{"compound": "amorphous Si11Sb7Te55Se27", "method": "r2SCAN with HSE06's shift", "remark": "a learned potential made the glass; this method failed a lab check: Tauc gap, between like materials", "theoretical Tauc gap [eV]": 0.793}